First-principles data

r2SCAN meta-GGA predicts that Sb-for-Si substitution at the Si-terminated NiSi2(111)/Ta-terminated TaN(0001) (WC-type) CSL interface (areal solute density 1/0.88 nm⁻², commensurate 7:12 surface cells, θ = 10.9°, ε(TaN) = -1%, -1%) (remark: this method missed its lab check; an idealized interface, with no sites tried inside the TaN; the host has moments that may be an artifact; the conductor would break within itself first) has an effect of solute on work of separation, per solute atom, Rice-Wang (positive = cohesion-enhancing, negative = embrittling), NiSi2-side fracture surface carrying the solute of -1.68 eV and a change in work of separation per unit area, solute on the NiSi2 fracture surface of -0.31 J m⁻².
r2SCAN meta-GGA predicts that Mo (bcc) sigma-5 (310)[001] symmetric tilt boundary containing Bi (area per solute atom of 0.78 nm²) (remark: only its sign was checked against measurements) has an effect of solute on work of separation, per solute atom, Rice-Wang (positive = cohesion-enhancing, negative = embrittling), without solute rearrangement to other surface sites of -3.45 eV and a change in the Griffith work of interfacial separation due to the solute (solute left at the site where cleavage finds it) of -0.70 J m⁻².
DFT (PBEsol) predicts that As on the Si site at the Si-terminated NiSi2(111)/Si-terminated 3C-SiC(111) coincidence interface (areal solute density 1/1.13 nm⁻², commensurate 9:13 surface cells, θ = 13.9°, ε(SiC) = 2.9%, 2.9%) (remark: the same calculation in r2SCAN missed its lab check; an idealized interface, with no sites tried inside the SiC; the conductor would break within itself first) has an effect of solute on work of separation, per solute atom, Rice-Wang (positive = cohesion-enhancing, negative = embrittling), NiSi2-side fracture surface carrying the solute of -0.51 eV.
DFT (PBEsol) predicts that W (bcc) sigma-5 (210)[001] symmetric tilt boundary containing Al (area per solute atom of 0.90 nm²) (remark: only its sign in r2SCAN was checked against measurements) has a ΔW_sep per solute atom (Rice-Wang), solute at the most stable site of either fracture surface, negative for embrittlement of -1.24 eV.